Calculated properties

Compound & Symmetry & System & Method & Remark & Result \\
\hline
TiNbSi2 & Pmc21 & - & DFT-PBEsol & - & bulk modulus B 178 GPa \\
NiHfGe & Pnma, No. 62 & lattice parameters set to TiNiGe values & DFT-r2SCAN & - & density of states within about 0.4 eV of the Fermi energy 0.314 states/eV per atom \\
AgNi$_2$V & P4/mmm, No. 123 & lattice parameters set to VPd$_2$Ag values & DFT-r2SCAN & - & lowest zone-centre optic mode frequency (negative when imaginary) 51.84 1/cm \\
ordered Mg$_{0.5}$Zn$_{0.5}$Se & P3m1, No. 156 & [0001] axis strained uniaxially by -2% & B1WC & - & calculated lowest direct bandgap 2.573 eV \\
Ba2CaO3 & C2/c & +3.6% shear strain between [001] and [010] & DD-r2SCANH & - & calculated lowest direct bandgap 5.700 eV \\
AgAuSn & F-43m & - & DFT-r2SCAN & - & mean atomic volume 22.3 Å^3/atom \\
SnLu$_4$C$_2$Sb & P-6m2, No. 187 & - & DFT-HSE06 & - & density of states within about 0.2 eV of the Fermi energy 0.227 states/eV per atom; arithmetic mean of the Voigt and Reuss shear moduli 62.67 GPa; VRH Young's modulus 153.7 GPa; single-crystal elastic constant C11 173.3 GPa; single-crystal elastic constant C12 54.64 GPa; single-crystal elastic constant C13 47.53 GPa \\
trigonal GeSb$_4$Te$_7$ & - & [11-20] axis strained uniaxially by +1.5% & DFT (LDA) & - & mean atomic volume 30.5 Å^3/atom \\
Y$_2$LuLaO$_6$ & Pm, No. 6 & [100] axis strained uniaxially by -0.5% & DFT-PBEsol & - & low-frequency dielectric constant 20.5 \\
Ge3Si & R3m & - & DFT-PBEsol & - & calculated energy band gap 0.30 eV \\
MoMn$_3$ & Immm, No. 71 & - & DFT-PBEsol & - & mean atomic volume 11.9 Å^3/atom \\
Pb$_5$C$_2$Ge$_3$ & Cm, No. 8 & - & DFT (LDA) & - & density of states within about 0.2 eV of the Fermi energy 0.098 states/eV per atom \\
SnHgCuNaSe$_4$ & I-4, No. 82 & (110) biaxial strain, ε = -1.2% & vdW-DF-C09 & - & strain energy 1.926 meV per atom; half-trace of the in-plane stress tensor (compression negative) -0.751 GPa \\
SrRhSi & P4/nmm & - & DFT-PBEsol & - & bulk modulus B 39 GPa \\
ordered Cs$_{0.25}$Rb$_{0.25}$Li$_{0.5}$Cl & Amm2, No. 38 & - & PET-OMat-S (machine-learned potential) & - & formation energy -2.04 eV per atom \\
IrTi$_3$Sc$_2$ & R-3m, No. 166 & - & SevenNet-0 (machine-learned potential) & doubtful: it relaxed to a cell whose proportions differ from the given one's by over 8% & bulk modulus B 124 GPa \\
V$_4$Ta$_2$N$_3$ & C2/m, No. 12 & - & DFT-HSE06 & - & polycrystalline longitudinal sound velocity 6.918 km s⁻¹; polycrystalline shear wave velocity 3.658 km s⁻¹; elastic Debye temperature θ$_D$ 544.4 K \\
Mg3HfTi2Ir3Ga3 & Imm2 & - & DFT-r2SCAN & - & maximum phonon frequency at Γ (simulation cell) 367.8 1/cm; MgTiIrGa–MgHfIrGa mixing energy (F-43m endmembers as reference) 1.188 meV per atom \\
rhombohedral TaBiBa$_2$O$_6$ & - & +2% biaxial strain in (10-10), no Poisson relaxation & DFT-PBEsol & - & strain energy 10.41 meV per atom; half-trace of the in-plane stress tensor (compression negative) 5.259 GPa \\
WHg$_2$O$_4$ & C2/c, No. 15 & - & DFT-PBEsol & - & mean atomic volume 16.1 Å^3/atom \\
Sr8IrRu3 & Pm-3m & - & DFT-HSE06 & - & calculated energy band gap 0.00 eV \\
Sr4OSe3 & Pmmm & - & r2SCANh+SOC & - & calculated energy band gap 2.77 eV \\
AsSCl & P3m1, No. 156 & - & DFT (LDA) & - & hole effective mass m$_h$* harmonically averaged over directions 0.904 mₑ \\
InZn$_3$AgS$_5$ & P1, No. 1 & at p = 2 GPa & PBEsol+D3(BJ) & - & calculated lowest direct bandgap 1.223 eV \\
MgZnO2 & P4/mmm & +1.5% uniaxial strain along [110] & DFT-r2SCAN & - & mean κ$_{lat}$ (T = 300 K) 17.15 W/(m K); lattice thermal conductivity perpendicular to the c axis at 300 K 17.59 W/(m K); κ$_L$,c(300 K) 16.27 W/(m K); mean phonon thermal conductivity κ$_{ph}$ at 300 K, excluding phonon-isotope scattering 17.58 W/(m K) \\
ZnRh$_2$Ba & C2/m, No. 12 & - & DFT-HSE06 & - & density of states within about 0.4 eV of the Fermi energy 0.366 states/eV per atom \\
Hf3SnO8 & P2 & - & DFT-PBEsol & - & formation energy -3.17 eV per atom \\
Pd$_2$CaP$_4$ & I4/mmm, No. 139 & - & PET-OMat-S (machine-learned potential) & - & arithmetic mean of the Voigt and Reuss shear moduli 34.37 GPa; VRH Young's modulus 92.15 GPa; single-crystal elastic constant C11 166.6 GPa; single-crystal elastic constant C12 48.75 GPa; single-crystal elastic constant C13 71.57 GPa; single-crystal elastic constant C33 149.4 GPa \\
AlAgSeS & I2$_1$2$_1$2$_1$, No. 24 & - & rMS-RPBEl & - & m$_e$* 0.20 mₑ \\
NbZr$_2$LaO$_8$ & I-4, No. 82 & - & SevenNet-0+D3(BJ) (machine-learned potential) & - & mean atomic volume 12.6 Å^3/atom \\
ordered Ba$_{0.5}$Sr$_{0.5}$AlGaO$_4$ & P-3, No. 147 & (0001) biaxial strain, ε = +1% & DFT-PBEsol & - & strain energy 1.899 meV per atom; half-trace of the in-plane stress tensor (compression negative) 2.161 GPa \\
Pb2Sn2Se2TeS & Cm & -0.8% uniaxial strain along [010] & DFT-r2SCAN & doubtful: the cells may differ in a second way, such as a distortion that only some of them made, so their differences needn't come from the stated change & mean atomic volume 29.2 Å^3/atom \\